{"formula": "hexagonal Nb3AsSe3", "sg": "P6_3/m, no. 176", "xc": "r²SCAN", "energy of formation [eV/atom]": -1.0}
{"formula": "YRh3", "sg": "P63/mmc", "xc": "r²SCAN", "energy of formation [eV/atom]": -0.6}
{"formula": "Cs2KGeBr5", "sg": "Cmc21", "xc": "r²SCAN+rVV10", "energy of formation [eV/atom]": -1.5}
{"formula": "trigonal NpMnI6", "sg": "P-31m, no. 162", "xc": "r²SCAN+U+rVV10", "energy of formation [eV/atom]": -1.0}
{"formula": "rhombohedral ZnCuPt2Sc4", "sg": "R-3m, no. 166", "xc": "r²SCAN", "energy of formation [eV/atom]": -0.9}
{"formula": "Pb5(PO4)3Cl", "sg": "P63/m", "xc": "r²SCAN", "energy of formation [eV/atom]": -2.0}
{"formula": "triclinic C30H24N4", "sg": "P-1, no. 2", "xc": "r²SCAN+rVV10", "energy of formation [eV/atom]": 0.0}
{"formula": "monoclinic NpPaRb2Se4", "sg": "P2/m, no. 10", "xc": "r²SCAN+rVV10", "energy of formation [eV/atom]": -1.7}
{"formula": "monoclinic PuPtBr6", "sg": "C2/m, no. 12", "xc": "r²SCAN+rVV10", "energy of formation [eV/atom]": -1.0}
{"formula": "orthorhombic InZn6Cu6", "sg": "Immm, no. 71", "xc": "r²SCAN", "energy of formation [eV/atom]": -0.1}
{"formula": "monoclinic PuNiKSe3", "sg": "P2_1/m, no. 11", "xc": "r²SCAN+rVV10", "energy of formation [eV/atom]": -1.3}
{"formula": "monoclinic Y2WO10Te2", "sg": "C2/c, no. 15", "xc": "r²SCAN", "energy of formation [eV/atom]": -2.4}
{"formula": "tetragonal In2ZnRh4Ni", "sg": "P4/mmm, no. 123", "xc": "r²SCAN", "energy of formation [eV/atom]": -0.3}
{"formula": "RbCdSnBr5", "sg": "C2/c", "xc": "r²SCAN+rVV10", "energy of formation [eV/atom]": -1.2}
{"formula": "TlFeVS3", "sg": "P21/m", "xc": "r²SCAN", "energy of formation [eV/atom]": -0.8}
{"formula": "SrPdSb2", "sg": "Cmcm", "xc": "r²SCAN+rVV10", "energy of formation [eV/atom]": -0.8}
{"formula": "Y3Zn2Ga7", "sg": "Cmmm", "xc": "r²SCAN", "energy of formation [eV/atom]": -0.5}
{"formula": "orthorhombic AgY3", "sg": "Pnma, no. 62", "xc": "r²SCAN", "energy of formation [eV/atom]": -0.1}
{"formula": "NbCoNi2", "sg": "Amm2", "xc": "r²SCAN", "energy of formation [eV/atom]": -0.2}
{"formula": "Na5LaMo4O16", "sg": "I41/a", "xc": "r²SCAN", "energy of formation [eV/atom]": -2.4}
{"formula": "monoclinic V2MgO2F6", "sg": "C2, no. 5", "xc": "r²SCAN+U", "energy of formation [eV/atom]": -3.1}
{"formula": "K4CuZn3F12", "sg": "Im-3m", "xc": "r²SCAN", "energy of formation [eV/atom]": -2.7}
{"formula": "Hf2Te3", "sg": "C2/m", "xc": "r²SCAN+rVV10", "energy of formation [eV/atom]": -0.9}
{"formula": "monoclinic YEuSi2O7", "sg": "C2, no. 5", "xc": "r²SCAN", "energy of formation [eV/atom]": -3.3}
{"formula": "trigonal IrHfAcO6", "sg": "P312, no. 149", "xc": "r²SCAN", "energy of formation [eV/atom]": -2.6}
{"formula": "tetragonal Mo2YbNaO8", "sg": "I-4, no. 82", "xc": "r²SCAN", "energy of formation [eV/atom]": -2.5}
{"formula": "trigonal Ga2NiAc3O9", "sg": "P-3m1, no. 164", "xc": "r²SCAN+U", "energy of formation [eV/atom]": -2.8}
{"formula": "Ba3Pd2PaO9", "sg": "P-3m1", "xc": "r²SCAN", "energy of formation [eV/atom]": -2.4}
{"formula": "orthorhombic AuRu5Y6", "sg": "Immm, no. 71", "xc": "r²SCAN", "energy of formation [eV/atom]": -0.4}
{"formula": "Fe3Ti(PO4)6", "sg": "R3", "xc": "r²SCAN+U", "energy of formation [eV/atom]": -2.1}
{"formula": "cubic InRh7", "sg": "Fm-3m, no. 225", "xc": "r²SCAN", "energy of formation [eV/atom]": -0.1}
{"formula": "trigonal ScLuRb2S4", "sg": "P-3m1, no. 164", "xc": "r²SCAN+rVV10", "energy of formation [eV/atom]": -2.1}